When Pt₄NiS₅ (P4₂/mmc) is calculated with HSE06, the computed direct band gap is 1.51 eV.
When AlInZnAs₂Se (Cm) is calculated with HSE06, the computed direct band gap is 1.63 eV, the bandgap calculated with spin–orbit coupling (SOC) is 1.55 eV, the crystal density is 4.87 g/cm3 and the E_hull (compound itself excluded from the hull) is 30 meV atom⁻¹.